Computed values

compound & symmetry & case & theory & result \\
\hline
SrCaNi4Sn2 & P-6m2 & neutral Ca vacancy, 32-atom cell & TASK & density of states within about 0.4 eV of the Fermi level 0.607 states/eV per atom \\
NdIrSi$_3$ & I4mm & (100)-oriented surface, 4.2 Å slab & DFT-PBEsol & net moment 0.69 μB per atom \\